Computed values

Q: What does r2SCAN with semicore states give for an O atom (bonded to 1 In and 2 Zn at 1.87 to 1.99 Å) in underdense amorphous InGaZnO4 of density 4.75 g/cm³ (defect-free, quenched sample 2) (remark: such values missed their lab check; a learned potential made the glass; the sign means little, as η is near 1)?
A: The ¹⁷O quadrupole coupling constant (C_Q) is 5.73 MHz.

Q: What does r2SCAN meta-GGA give for an O atom (bonded to 2 In and 1 Ga; 2.89 Å from the defect) at an O vacancy holding two H (charge +2; as one H on metal and a hydroxyl; the missing O was bonded to 1 In and 2 Ga; nearest metals In at 1.8 Å, Ga at 1.8 Å, Ga at 2.7 Å, Ga at 2.9 Å and Ga at 3.5 Å) in amorphous oxide of In and Ga in the atomic ratio 3:1 (remark: such values missed their lab check; a learned potential made the glass)?
A: The ¹⁷O quadrupole coupling constant (C_Q) is -5.13 MHz and the η_Q is 0.41.

Task: estimate the r2SCAN meta-GGA result for an O atom (bonded to 1 In, 1 Ga and 1 Zn; 3.34 Å from the defect) at an O vacancy holding one H (charge +1; as H on metal; the missing O was bonded to 1 In and 2 Zn; nearest metals Zn at 1.8 Å, In at 2.0 Å, Zn at 3.0 Å, Zn at 3.1 Å and Ga at 3.1 Å) in amorphous indium gallium zinc oxide with an atomic ratio of In:Ga:Zn = 1:1:4 (remark: such values missed their lab check; a learned potential made the glass).
Answer: ¹⁷O quadrupole coupling constant (C_Q) 4.78 MHz and η_Q 0.41

Q: What does r2SCAN meta-GGA give for an O atom (of a hydroxyl; neighbours Zn at 2.10 Å (which has 4 O), In at 2.16 Å (6 O), In at 2.25 Å (6 O); H at 0.989 Å; 0.99 Å from the defect) at interstitial H (charge +1; as a hydroxyl; nearest metals Zn at 2.4 Å, Zn at 2.5 Å, Ga at 2.6 Å, In at 2.7 Å and In at 2.8 Å) in amorphous In-Ga-Zn oxide (In:Ga:Zn = 4:2:3) (remark: such values missed their lab check; a learned potential made the glass)?
A: The ¹⁷O quadrupole coupling constant (C_Q) is -4.52 MHz and the η_Q is 0.36.

Q: What does HSE06 on r2SCAN geometries give for an O atom (neighbours Zn at 1.93 Å (which has 4 O), In at 2.09 Å (4 O), In at 2.29 Å (5 O), Zn at 2.42 Å (5 O); 2.71 Å from the defect) at an O vacancy (charge +2; the missing O was bonded to 2 In and 1 Ga; nearest metals In at 2.2 Å, Ga at 2.7 Å, Zn at 2.7 Å, In at 2.7 Å and Zn at 3.0 Å) in amorphous In-Ga-Zn oxide (In:Ga:Zn = 2:1:1) (remark: such values missed their lab check; a learned potential made the glass)?
A: The ¹⁷O quadrupole coupling constant (C_Q) is -5.69 MHz and the η_Q is 0.73.

Task: estimate the LAK on r2SCAN geometries result for an O atom (bonded to 1 Ga and 2 Zn; to 1 Ga and 3 Zn without the defect; 3.81 Å from the defect) at an O vacancy holding two H (charge 0; as two H on metals; the missing O was bonded to 1 In, 1 Ga and 2 Zn; nearest metals Ga at 1.8 Å, Zn at 1.8 Å, Zn at 2.5 Å, In at 2.9 Å and Zn at 3.5 Å) in amorphous indium gallium zinc oxide with an atomic ratio of In:Ga:Zn = 1:3:6 (remark: such values missed their lab check; a learned potential made the glass; includes a lasting rearrangement of the glass).
Answer: ¹⁷O quadrupole coupling constant (C_Q) 5.52 MHz

Task: estimate the LAK on r2SCAN geometries result for an O atom (bonded to 1 Ga and 2 Zn; 2.76 Å from the defect) at interstitial H (charge -1; as H on metal; nearest metals Ga at 1.5 Å, Zn at 2.2 Å, Zn at 2.3 Å, Zn at 2.9 Å and Zn at 3.4 Å) in amorphous oxide of Ga and Zn in the atomic ratio 1:2 (remark: such values missed their lab check; a learned potential made the glass; usually not the lowest form at this charge; the sign means little, as η is near 1).
Answer: ¹⁷O quadrupole coupling constant (C_Q) 3.70 MHz

Task: estimate the LAK on r2SCAN geometries result for an O atom (bonded to 2 Ga and 1 Zn; 3.63 Å from the defect) at interstitial H (charge -1; as H on metal; nearest metals Ga at 1.6 Å, Ga at 2.4 Å, Zn at 2.5 Å, Zn at 3.0 Å and In at 3.5 Å) in amorphous indium gallium zinc oxide with an atomic ratio of In:Ga:Zn = 2:2:1 (remark: such values missed their lab check; a learned potential made the glass; usually not the lowest form at this charge; includes a lasting rearrangement of the glass).
Answer: ¹⁷O quadrupole coupling constant (C_Q) 4.65 MHz

Q: What does r2SCAN with semicore states give for an O atom (bonded to 1 In, 1 Ga and 1 Zn at 1.79 to 2.15 Å) in amorphous indium gallium zinc oxide with an atomic ratio of In:Ga:Zn = 1:2:1 (defect-free, quenched sample 4) (remark: such values missed their lab check; a learned potential made the glass)?
A: The ¹⁷O quadrupole coupling constant (C_Q) is 5.59 MHz.

Task: estimate the LAK on r2SCAN geometries result for an O atom (bonded to 2 In, 1 Ga and 1 Zn; 2.86 Å from the defect) at an O vacancy holding one H (charge +1; as H on metal; the missing O was bonded to 2 In and 1 Zn; nearest metals In at 1.9 Å, Zn at 2.3 Å, In at 2.6 Å, Ga at 2.9 Å and Ga at 3.3 Å) in amorphous indium gallium zinc oxide with an atomic ratio of In:Ga:Zn = 3:2:1 (remark: such values missed their lab check; a learned potential made the glass; includes a lasting rearrangement of the glass).
Answer: ¹⁷O quadrupole coupling constant (C_Q) 1.61 MHz

Q: What does r2SCAN meta-GGA give for an O atom (bonded to 2 In and 1 Ga; 3.73 Å from the defect) at an O vacancy (charge +2; the missing O was bonded to 3 In; nearest metals In at 2.1 Å, In at 2.2 Å, In at 2.6 Å, In at 2.7 Å and Zn at 3.6 Å) in amorphous indium gallium zinc oxide with an atomic ratio of In:Ga:Zn = 3:1:2 (remark: such values missed their lab check; a learned potential made the glass)?
A: The ¹⁷O quadrupole coupling constant (C_Q) is 4.82 MHz and the η_Q is 0.04.

Q: What does LAK on r2SCAN geometries give for an O atom (bonded to 3 In; 3.19 Å from the defect) at interstitial H (charge -1; as a hydroxyl; nearest metals In at 2.7 Å, In at 2.8 Å, In at 2.9 Å, In at 3.0 Å and In at 3.1 Å) in non-crystalline In2O3 (remark: such values missed their lab check; a learned potential made the glass; it may ionize in a larger cell; metals trap two of the electrons, and in HSE06 such forms are almost never as stable as charge +1)?
A: The ¹⁷O quadrupole coupling constant (C_Q) is 3.04 MHz.

Task: estimate the LAK on r2SCAN geometries result for an O atom (bonded to 2 In and 2 Zn; to 1 In, 1 Ga and 1 Zn without the defect; 2.91 Å from the defect) at interstitial H (charge -1; as a hydroxyl; nearest metals Zn at 2.3 Å, Zn at 2.4 Å, Ga at 2.5 Å, Ga at 2.6 Å and In at 2.6 Å) in amorphous indium gallium zinc oxide with an atomic ratio of In:Ga:Zn = 3:1:1 (remark: such values missed their lab check; a learned potential made the glass; it may ionize in a larger cell; metals trap two of the electrons, and in HSE06 such forms are almost never as stable as charge +1).
Answer: ¹⁷O quadrupole coupling constant (C_Q) -3.17 MHz

Task: estimate the HSE06 on r2SCAN geometries result for an O atom (bonded to 2 In and 2 Zn; 3.07 Å from the defect) at an O vacancy holding one H (charge +1; as H on metal; the missing O was bonded to 2 Ga and 1 Zn; nearest metals Ga at 1.8 Å, Zn at 2.1 Å, Ga at 2.3 Å, Zn at 2.9 Å and In at 3.2 Å) in amorphous indium gallium zinc oxide with an atomic ratio of In:Ga:Zn = 2:1:2 (remark: such values missed their lab check; a learned potential made the glass).
Answer: ¹⁷O quadrupole coupling constant (C_Q) -3.32 MHz

Task: estimate the r2SCAN with semicore states result for an O atom (bonded to 3 Ga at 1.87 to 1.98 Å) in amorphous oxide of In and Ga in the atomic ratio 1:5 (defect-free, quenched sample 2) (remark: such values missed their lab check; a learned potential made the glass).
Answer: ¹⁷O quadrupole coupling constant (C_Q) 4.72 MHz

Q: What does HSE06 on r2SCAN geometries give for an O atom (bonded to 1 In, 1 Ga and 1 Zn; 3.53 Å from the defect) at an O vacancy holding two H (charge +2; as one H on metal and a hydroxyl; the missing O was bonded to 2 In, 1 Ga and 1 Zn; nearest metals Ga at 1.8 Å, In at 2.2 Å, Zn at 2.5 Å, In at 2.5 Å and In at 3.6 Å) in amorphous indium gallium zinc oxide with an atomic ratio of In:Ga:Zn = 2:3:1 (remark: such values missed their lab check; a learned potential made the glass)?
A: The ¹⁷O quadrupole coupling constant (C_Q) is 5.43 MHz.